Zr2N2O [I4/mmm], (100) biaxial strain, ε_∥ = +3%, ε_⊥ = 0 by SCAN+rVV10 (remark: doubtful) -> harmonic mean of the directional hole effective masses 0.778 mₑ
BaAuZn2Pb [I4mm], constrained to the BaAuZn2Ge lattice by PBEsol -> electronic DOS in a window of about ±0.2 eV centered on the Fermi energy 0.372 states/eV per atom, G_VRH 25.06 GPa, E_Hill 69.62 GPa, elastic modulus C11 155.8 GPa, elastic modulus C12 59.74 GPa, elastic modulus C13 94.19 GPa
C12H8AgN5Se3 [C2] by HSEsol -> calculated minimum direct energy gap 1.281 eV
Nb6CuP2 [P-62m] by PET-MAD-S 1.6 (machine-learned potential) -> bulk modulus K 190 GPa
V4O9 [Pnma], +1.5% strain along [010], no Poisson relaxation by r2SCAN -> spin polarization near the Fermi level 94.33 %, largest atomic spin magnetic moment 1.013 μ_B, strain energy 2.536 meV per atom, uniaxial stress (tension positive) 4.713 GPa
NbWCu2Rh2 [Imm2] by PBEsol -> lowest optical phonon frequency at Γ (imaginary shown as negative) -70.18 cm^-1
MoAgPt [Cmmm] by PBEsol -> bulk modulus K 215 GPa
HfCo2Ni2In3 [P-4m2] by PBEsol -> formation energy -0.18 eV/atom
BTe [Fmm2] by rev-vdW-DF2 (remark: doubtful) -> harmonic mean of the directional hole effective masses 0.285 mₑ
Cu2CaSiS3Se [Cm] by r2SCAN -> average distance from the Ca site to its 4 nearest neighbors 2.794 Å
Pd7Cu [Fmmm] by PET-OMat-S (machine-learned potential) (remark: without LO-TO splitting) -> highest-frequency Γ mode without LO–TO splitting 213 cm^-1
Ti2TaMn3 [P4/mmm] by MN12-L -> electronic DOS in a window of about ±0.2 eV centered on the Fermi energy 0.932 states/eV per atom
Pb3ZnS4 [P-43m] by HSE06 -> mass per unit volume 5.413 g/cm3, mean nearest-neighbour (NN) spacing 2.572 Å, unit cell dimension a 6.300 Å, average distance from the Pb site to its 4 nearest neighbors 2.852 Å
Cs2TlI3 [Immm] by PBEsol -> calculated minimum direct energy gap 3.215 eV
CTe2 [Cmce], pressurized to 6 GPa by r2SCAN+D4 -> electronic DOS in a window of about ±0.2 eV centered on the Fermi energy 0.193 states/eV per atom
As4Al2NSb5 [Pm] by MACE-MPA-0 (machine-learned potential) (remark: doubtful: it relaxed to a cell whose proportions differ from the given one's by over 8%; without LO-TO splitting) -> highest-frequency Γ mode without LO–TO splitting 329 cm^-1